Calculated properties

At the DFT (PBEsol) level, RhHfGe (space group No. 189) (at 6 GPa) shows a DOS within ~0.2 eV of EF of 0.631 states/eV per atom.
At the DFT (r2SCAN) level, WMoO5 (space group No. 38) shows a DOS within ~0.2 eV of EF of 0.289 states/eV per atom.
According to DFT (r2SCAN), B2 RuV (space group No. 221) has a DOS within ~0.2 eV of EF of 0.993 states/eV per atom, an average Fermi velocity of 4.209 10⁵ m/s, a degree of spin polarisation around EF of 71.21 % and a maximum spin magnetic moment on a single atom of 0.956 Bohr magnetons.
According to r²SCAN+rVV10, tetragonal PdBi2 (+2.4% biaxial strain in the (001) plane) has a DOS within ~0.2 eV of EF of 0.388 states/eV per atom, an average Fermi velocity of 8.721 10⁵ m/s, an E_strained − E_unstrained of 8.500 meV/atom and an average in-plane stress (tensile positive) of 2.366 GPa.
According to DFT (LDA), MnGa2GeTe5 (space group No. 156) has a DOS within ~0.2 eV of EF of 0.503 states/eV per atom, a degree of spin polarisation around EF of -13.07 % and a maximum spin magnetic moment on a single atom of 3.317 Bohr magnetons.
At the DFT (LDA) level, ScHf2Nb (space group Pmm2) (-1% biaxial strain in the (001) plane) shows a DOS within ~0.2 eV of EF of 1.009 states/eV per atom and an average Fermi velocity of 2.808 10⁵ m/s.
At the DFT (r2SCAN) level, Nb3TaP4 (space group No. 6) (-0.5% uniaxial strain along [001]) shows a DOS within ~0.2 eV of EF of 0.626 states/eV per atom.
At the DFT (PBE) level, CuGaSeTe (space group P4/mmm) shows a DOS within ~0.2 eV of EF of 0.448 states/eV per atom and an average Fermi velocity of 7.070 10⁵ m/s.